formula & symmetry & case & method & remark & result \\
\hline
NaBaAs & P-62m & - & HSE06 & - & volume 30.2 Å³ per atom \\
Cu3SbS4 & P-43m & -1% biaxial strain in the (110) plane & r²SCAN & doubtful: the cells may differ in a second way, such as a distortion that only some of them made, so their differences needn't come from the stated change & shortest distance from S to its first shell of neighbours 2.386 Å \\